crystal  case  method  remark  adsorption energy (negative if bound) [eV]
N₂O adsorbed on α-cristobalite SiO₂(101) with a mixed termination of 2.4 trimethylsiloxy and 2.4 OH nm⁻²  intact molecule, surface coverage 0.61 nm^-2  rev-vdW-DF2//r2SCAN+rVV10  not checked against measurements; one of several forms of this termination; at best metastable, as a reacted form is lower in r2SCAN+rVV10  -0.31